DFT results

* W4Mo (space group I4/m): DFT-LDA depth of absorption at 30.4 nm by TDDFT 9.6 nm, depth of absorption at 58.4 nm by TDDFT 5.5 nm, reflectance at 30.4 nm by TDDFT 1.63 %, reflectance at 58.4 nm by TDDFT 45.9 %